| crystal | space group | system | theory | result |
|---|---|---|---|---|
| CaAuAl | P-62m | on the lattice of CaCuAl | hybrid DFT (HSE06) | DOS within ~0.2 eV of EF 0.450 states/eV per atom |
| RuRh3Al4 | Pmmm | - | optB88-vdW | DOS within ~0.2 eV of EF 0.185 states/eV per atom |
| NbGeAs | I4mm | - | hybrid DFT (HSE06) | DOS within ~0.2 eV of EF 0.370 states/eV per atom; mean magnitude of the group velocity on the Fermi surface 7.190 10⁵ m/s |
| TiIn | P4/mmm | on the lattice of MnIn | PBEsol+SOC | DOS within ~0.2 eV of EF 0.724 states/eV per atom |
| Ti4N3 | Cmmm | -2.25% uniaxial strain along [010] | HSEsol | DOS within ~0.2 eV of EF 0.360 states/eV per atom; strain energy 5.660 meV atom⁻¹; uniaxial stress (tension positive) -8.024 GPa |
| MgWRh2 | P4/mmm | - | TASK | DOS within ~0.2 eV of EF 0.571 states/eV per atom; mean magnitude of the group velocity on the Fermi surface 5.695 10⁵ m/s |
| CaLaZn3In | P3m1 | - | DFT (r2SCAN) | DOS within ~0.2 eV of EF 0.719 states/eV per atom; modulus of rigidity (Hill average) 29.39 GPa; isotropic Young's modulus in the Voigt–Reuss–Hill (VRH) scheme 73.70 GPa; elastic stiffness coefficient c11 105.4 GPa; elastic stiffness coefficient c12 37.49 GPa; elastic stiffness coefficient c13 31.19 GPa |
| TaNi6Ga | P-6m2 | - | HISS | DOS within ~0.2 eV of EF 0.287 states/eV per atom |
| SrYRu2Si2 | P4mm | on the lattice of LaYRu2Si2 | DFT (PBEsol) | DOS within ~0.2 eV of EF 0.743 states/eV per atom; direction-averaged ωp 2.792 eV; in-plane Drude plasma frequency 2.667 eV; intraband plasma energy for polarisation parallel to the c axis 3.028 eV; direction-averaged ρλ 17.27 10⁻¹⁶ Ω m²; ρλ figure of merit for basal-plane transport 18.31 10⁻¹⁶ Ω m² |
| TaW2MoAs4 | Amm2 | on the lattice of TaW2MoP4 | r2SCAN+SOC | DOS within ~0.2 eV of EF 0.347 states/eV per atom |
| VCo | Pm-3m | - | DFT (r2SCAN) | DOS within ~0.2 eV of EF 0.503 states/eV per atom; mean magnitude of the group velocity on the Fermi surface 3.117 10⁵ m/s; electron spin polarization in an energy window around EF 68.29 %; highest spin moment of any atom 1.551 μB |
| La2GaSi3 | Pmm2 | on the lattice of Sr2GaSi3 | HISS+SOC | DOS within ~0.2 eV of EF 0.492 states/eV per atom |